Simulation summary

orthorhombic Cl1 La1 Te1 (Pnma) was studied in r2SCAN+rVV10, where its formation energy equals -2.37 eV/atom.